Calculated properties

| Crystal | Case | Theory | Remark | Result |
|---|---|---|---|---|
| a-SiO2 (4.1 OH/nm²) | reaction [C2H3O2]* + CoCp(CO)2 → [C2H3O2]Co(C5H5)(CO)* + CO (CoCp(CO)2 = dicarbonyl(cyclopentadienyl)cobalt) at a full inhibitor layer of acetic acid (bound by AcOH + OH* → C2H3O2* + H2O; 3.4 per nm²), less one molecule per cell,, in-plane cell area 1.45 nm² | rev-vdW-DF2//r2SCAN+rVV10 | not checked against measurements; a structure isn't fully relaxed; one patch of a glass that a learned potential made; the slab has a lower form | energy of the separated products relative to the separated reactants 1.23 eV |
| hydroxylated monoclinic HfO2(-111) slab with a terminal OH density of 2.3 nm⁻² and a bridging OH density of 2.3 nm⁻² | reaction C3H9OSi* + H* → C3H10OSi at a full inhibitor layer of (dimethylamino)trimethylsilane (bound by SiMe3(NMe2) + H* → SiC3H9* + C2H7N; 3.1 per nm²), in-plane cell area 1.31 nm² | transition-state theory on HSE06-D3(BJ)//r2SCAN+rVV10 | r2SCAN+rVV10 missed its lab check on layers' densities and losses; a lower path may exist; the loss may only thin the layer | log10 of the net rate per site in s⁻¹ at 150 °C, ignoring competing reactions -4.6; log10 of the net rate per site in s⁻¹ at 250 °C, ignoring competing reactions -0.1; log10 of the net rate per site in s⁻¹ at 350 °C, ignoring competing reactions 3.0; log10 of the net rate per site in s⁻¹ at 450 °C, ignoring competing reactions 5.1 |
| clean Cu(100) | reaction HfCp(NMe2)3 → Hf(C5H5)(NMe2)2* + NMe2* (HfCp(NMe2)3 = (cyclopentadienyl)tris(dimethylamido)hafnium), in-plane cell area 1.01 nm² | rev-vdW-DF2//r2SCAN+rVV10 | r2SCAN+rVV10 missed its lab check on barriers; crowded by its periodic images; the adsorbed molecule has a nearly broken bond | activation barrier from the adsorbed state 0.71 eV |
| clean W(110) | reaction Si2Cl6 → Si2Cl5* + Cl* at a full inhibitor layer of butanethiol (bound by BuSH → C4H9S* + ½ H2; 6.1 per nm²), 10 Pa gas pressure, 1.48 nm² cell | transition-state theory on rev-vdW-DF2//r2SCAN+rVV10 | not checked against measurements; from a constrained structure, not a true saddle; the inhibitors move aside, over an unknown barrier; with estimated vibrations | log10 of the first-order rate constant for reaction of the adsorbed species, in s⁻¹, at 400 °C -39.9 |
| H-terminated Si(110) (one H per top-layer Si atom) | reaction Si-H* + Ge2H6 → Si-GeH2(GeH3)* + H2, in-plane cell area 1.25 nm² | rev-vdW-DF2//r2SCAN+rVV10 | not checked against measurements | energy change of reaction from isolated reactants to adsorbed products -0.38 eV; energy of the separated products relative to the separated reactants -0.33 eV; reaction energy for desorption of the gaseous product 0.05 eV |
| bare TiN(100) | reaction [C4H9S]* + SiH3(NSi2H6) → NSi2H6* + [C4H9S]SiH3 at a full inhibitor layer of butanethiol (bound by BuSH → C4H9S* + ½ H2; 5.6 per nm²), 1.78 nm² cell | rev-vdW-DF2//r2SCAN+rVV10 | not checked against measurements; from a constrained structure, not a true saddle; the reference layer relaxed to a lower form | transition-state level, with the zero of energy at the separated reactants 4.40 eV; activation barrier from the adsorbed state 4.71 eV |
| β-Si3N4(0001) with 6.0 OH and 6.0 NH per nm², carrying the product of O-H* + Ru(dmpd)2 → O-Ru(dmpd)* + Hdmpd | reaction Ru(dmpd)* + H2 → RuH* + Hdmpd, 10 Pa gas pressure, 1.50 nm² cell | transition-state theory on r2SCAN+rVV10 | not checked against measurements; a spin crossing wasn't calculated; the precursor's own reaction is doubtful; the saddle may be that of another motion; the slab has a lower form | activation energy for reaction out of the adsorbed state from the Arrhenius equation at 250 °C 0.42 eV; log10 of the first-order pre-exponential factor for reaction of the adsorbed species in s⁻¹ at 250 °C 13.9; log10 of the first-order rate constant for reaction of the adsorbed species, in s⁻¹, at 250 °C 9.9; decadic logarithm of the reverse reaction rate constant, k in s⁻¹, at 250 °C 11.4; base-10 logarithm of the per-site forward rate in s⁻¹ at 250 °C, assuming no reverse reaction 1.3 |
| (2×2)-O/Ru(0001) with 1/4 ML of O at hcp sites | reaction Ru(EtCp)2 → C14H17Ru* + H* (by C-H scission, with the H going to the surface's O; Ru(EtCp)2 = bis(ethylcyclopentadienyl)ruthenium) at a full inhibitor layer of aniline (bound by aniline → C6H6N* + ½ H2; 4.0 per nm²), in-plane cell area 1.76 nm² | rev-vdW-DF2//r2SCAN+rVV10 | not checked against measurements; the inhibitors move aside, over an unknown barrier | transition-state level, with the zero of energy at the separated reactants 1.93 eV; activation barrier from the adsorbed state 2.52 eV; ETS(inhibited) − ETS(uninhibited), each at its best site 2.50 eV; energy change of reaction from isolated reactants to adsorbed products 1.49 eV |
| (0001)-oriented hexagonal La2O3 with a hydroxyl-terminated surface carrying 10.0 OH sites per nm² | bis(ethylcyclopentadienyl)ruthenium adsorbed, in-plane cell area 1.20 nm² | HSE06-D3(BJ)//r2SCAN+rVV10 | not checked against measurements; the slab has a lower form; the surface has many forms, and lower ones may exist | molecular ΔE_ads (negative for binding) -1.25 eV |
| bare NiAl(110) slab | reaction [C4H9S]* + MoO2Cl2 → Cl* + [C4H9S]MoO2Cl at a full inhibitor layer of butanethiol (bound by BuSH → C4H9S* + ½ H2; 6.5 per nm²), 10 Pa gas pressure, 0.92 nm² cell | transition-state theory on rev-vdW-DF2//r2SCAN+rVV10 | not checked against measurements; a lower path may exist; an inhibitor lifts off the surface, over an unknown barrier; from a constrained structure, not a true saddle; includes a rearrangement of the surface; the top may be a constrained point on the way into the layer; with estimated vibrations | log10 of the net rate per site in s⁻¹ at 250 °C, ignoring competing reactions -12.1; log10 of the net rate per site in s⁻¹ at 400 °C, ignoring competing reactions -9.7; log10 of the net rate per site in s⁻¹ at 550 °C, ignoring competing reactions -8.1 |
| clean Mo(110) | Mo(CO)6 adsorbed on a full inhibitor layer of butyltrihydroxysilane (bound by Si(nBu)(OH)3 → SiC4H11O3* + ½ H2; 5.2 per nm²), in-plane cell area 1.54 nm² | r2SCAN+rVV10 | not checked against measurements; the reference layer relaxed to a lower form | molecular ΔE_ads (negative for binding) -0.39 eV |
| amorphous MoO3 with 4.1 OH per nm² (a model of molybdenum's native oxide) | reaction Ru(EtCp)2 → C14H17Ru* + H* (by C-H scission; Ru(EtCp)2 = bis(ethylcyclopentadienyl)ruthenium) at a full inhibitor layer of butylphosphonic acid (bound by BuPO3H2 + OH* → PC4H10O3* + H2O; 3.4 per nm²), 1.46 nm² cell | rev-vdW-DF2//r2SCAN+rVV10 | not checked against measurements; one patch of a glass that a learned potential made | energy change of reaction from isolated reactants to adsorbed products 0.42 eV |
| bare amorphous Al2O3 substrate | reaction RuCp2 → Ru(C5H5)* + C5H5* (RuCp2 = bis(cyclopentadienyl)ruthenium), in-plane cell area 1.11 nm² | ωB97M-V//r2SCAN+rVV10 | not checked against measurements; one patch of a glass that a learned potential made | energy change of reaction from isolated reactants to adsorbed products 0.25 eV |
| clean Co(0001) | reaction [C4H7O]* + Hf(NMe2)4 → NMe2* + [C4H7O]Hf(NMe2)3* (Hf(NMe2)4 = tetrakis(dimethylamido)hafnium) at a full inhibitor layer of butanal (bound by butanal → C4H7O* + ½ H2; 6.1 per nm²), 10 Pa gas pressure, 1.47 nm² cell | transition-state theory on rev-vdW-DF2//r2SCAN+rVV10 | not checked against measurements; from a constrained structure, not a true saddle; with estimated vibrations | log10 of the first-order rate constant for reaction of the adsorbed species, in s⁻¹, at 250 °C -59.7 |
| native oxide of tungsten, modeled as amorphous WO3 with 4.1 OH per nm² | reaction C2H3O2* + H2 → AcOH + H* at a full inhibitor layer of acetic acid (bound by AcOH + OH* → C2H3O2* + H2O; 3.4 per nm²), in-plane cell area 1.46 nm² | r2SCAN+rVV10 | this method missed its lab check on layers' densities and losses; one patch of a glass that a learned potential made; other bonds change too; the reference surface relaxed to a lower form | energy of the separated products relative to the separated reactants 0.92 eV |